Crystal  System  Theory  Remark  Result
2×1-reconstructed Si(001), otherwise H-terminated  reaction BH2* + H* → BH* + H2(g) (elimination from an adsorbed fragment; the group's H leaves with the other site's H) at the two atoms of one dimer (Ge-BH2 and Ge-H), 2.36 nm² simulation cell  ωB97M-V//r²SCAN+rVV10  not checked against measurements; other bonds change too; the surface rearranged as it relaxed  activation energy from the start of the reaction path 1.77 eV; barrier for the back reaction of the adsorbed products 0.17 eV
Ge DB backed by three Ge atoms near the Ge(001)/HfO2 interface  0.4 Å below the upper HfO2/Ge(001) interface (interface 1), in the Ge  TASK  one site in one model; the same calculation in HSE06 failed its lab check on Si and SiC  ε(0/-1) − E_VBM, Ge 0.07 eV
amorphous mixed oxide of indium, gallium and zinc in the atomic proportions 5:1:3  Zn atom (bonded to 3 O; to 4 O without the defect; 2.26 Å from the defect) at an O vacancy holding one H (charge +1; as H on metal; the missing O was bonded to 1 Ga and 2 Zn; nearest metals Ga at 1.9 Å, Zn at 2.0 Å, Zn at 2.3 Å, In at 3.0 Å and Ga at 3.4 Å)  r²SCAN  not checked against measurements; a learned potential made the glass; without the cell's charged background, about 0.2 eV higher per unit of positive charge; with the core hole its sign may differ  initial-state Zn 1s binding energy relative to the average for zinc in the defect-free film 1.26 eV; change in the atom's initial-state Zn 1s binding energy on introducing the defect 1.03 eV
clean monoclinic ZrO2(-111) surface after O-to-S exchange at 3.0 sites per nm²  reaction O(surface) + 1/2 S2(g) → S(surface) + 1/2 O2(g), in-plane supercell area: 1.33 nm2  rev-vdW-DF2//r²SCAN+rVV10  not checked against measurements  mean ΔE_rxn from zero up to this coverage 1.58 eV
single Ru adatom on Cu(100) with 0.25 ML Ti substituted into the top layer  -  RPBE  not checked against measurements; the adatom is metastable, as it's lower once it enters or rearranges the surface; the added element's arrangement is assumed  ΔE_hop, easy direction 1.105 eV
a regular O atom near the interface of amorphous SiO2 on amorphous InGaZnO4 (model 2)  2.9 Å into the amorphous SiO2 from interface 1, total charge +1, reaction: O-H → H on another O, sought towards the channel's middle  HISS  one path at one site in one model; may include a change elsewhere in the stack; more than one step, with one saddle converged; not checked against measurements  ΔE‡ (forward) 0.68 eV; reverse barrier 3.04 eV
TiN(100) (clean surface)  surface Ti atom (bonded to 5 N, and to N of the adsorbate; 0.1 Å below the adsorbate-free surface's top heavy atom) beside intact adsorbed BuNH2, coverage 0.86 × 10¹⁴ cm⁻²  PBEsol ΔSCF on r²SCAN+rVV10 geometries  its lab check passed, but had no case like this; its calibration, in a metal, may not carry over  Ti 2p3/2 binding energy (referenced to the Fermi level, calibrated to one measured line) 454.87 eV
gas-phase ion-pair formation e⁻ + MgCl(SMe) → MgCl⁺ + SMe⁻ + e⁻  -  PBE0-D3(BJ)//ωB97X-D3(BJ)  not checked against measurements  thermochemical threshold at 0 K 9.17 eV